DFT results

free-standing (101) slab of tetragonal (P42/nmc) HfO<sub>2</sub> with 6 cation layers, planes indexed in a 3.6 Å × 3.6 Å × 5.2 Å cell, no surface passivation, 1 substitutional Be (Hf site, 2nd cation layer) and 1 vacant O site per 45 Å² cell by PBEsol on r²SCAN+rVV10 geometries (remark: not checked against measurements; the doped film is only metastable) => solution energy (taking up wurtzite BeO and giving off monoclinic HfO2) 1.329 eV per Be, doping-induced shift of the dopant-side vacuum level relative to the far-side vacuum level -0.80 eV